With r²SCAN+rVV10, we obtain for a slab model of the antipolar orthorhombic Pbca Hf0.5Zr0.5O2 (100) surface (free-standing, 6 cation layers) (indexed on a 10.0 × 5.2 × 5.1 Å cell, Hf and Zr in alternate planes, in-plane lattice relaxed, with areas as cut, bare) (remark: not checked against measurements) a mean bond length in cation layer 1 (counted from the surface, mean of both faces) of 2.080 Å, a mean bond length in cation layer 2 (counted from the surface, mean of both faces) of 2.139 Å and a mean bond length in cation layer 3 (counted from the surface, mean of both faces) of 2.146 Å.

Calculations on an m-HfO2 (001) slab in vacuum (P21/c, 8 cation layers) (in-plane lattice relaxed, with areas as cut, bare) with r²SCAN+rVV10 (remark: not checked against measurements) yield a mean bond length in cation layer 1 (counted from the surface, mean of both faces) of 2.048 Å, a mean bond length in cation layer 2 (counted from the surface, mean of both faces) of 2.108 Å, a mean bond length in cation layer 3 (counted from the surface, mean of both faces) of 2.112 Å and a mean bond length in cation layer 4 (counted from the surface, mean of both faces) of 2.115 Å.

With r²SCAN+rVV10, we obtain for a freestanding (100)-oriented ZrO2 thin film 6 cation layers thick, cut from the ferroelectric orthorhombic Pca2_1 phase (polar axis c, at +3% biaxial strain, bare) (remark: not checked against measurements; it may have no barrier to the lower form; only metastable) a mean bond length in cation layer 1 (counted from the face with the higher vacuum level) of 2.056 Å, a mean bond length in cation layer 2 (counted from the face with the higher vacuum level) of 2.121 Å, a mean bond length in cation layer 3 (counted from the face with the higher vacuum level) of 2.157 Å, a mean bond length in cation layer 4 (counted from the face with the higher vacuum level) of 2.168 Å, a mean bond length in cation layer 5 (counted from the face with the higher vacuum level) of 2.155 Å and a mean bond length in cation layer 6 (counted from the face with the higher vacuum level) of 2.066 Å.